Calculated properties

Compound; Symmetry; Case; Method; Remark; Surface energy per unit area [J m-2]
pyrite-type MgTe2; -; (110) facet, 9.9 Å thin film; PBEsol; -; 0.5
orthorhombic Hf3P; Cmcm, No. 63; (010) facet, 5.1 Å thin film; r2SCAN+SOC; doubtful: it includes the strain energy of another functional's geometry; 2.0